formula	symmetry	system	method	remark	result
SnPt<sub>3</sub>S<sub>8</sub>	C2/m	-	rev-vdW-DF2	-	heat of formation -0.5 eV/atom
C<sub>11</sub>H<sub>15</sub>CuCl<sub>2</sub>N<sub>2</sub>O<sub>2</sub>	P1	at 1 GPa	PET-MAD-S 1.6+D3(BJ) (machine-learned potential)	without LO-TO splitting	top zone-centre optical mode 3499 1/cm
Hf<sub>3</sub>PbO	Cmcm	-1% biaxial strain in the (010) plane	r2SCAN	-	maximum distance from Hf to its first-shell neighbors 2.381 Å; strain perpendicular to the (010) plane 1.034 %
Rb2GeBr3Cl2I	P1	Cm order with 40% unlike pairs	PBE0	-	optical transition energy (median) 9.011 eV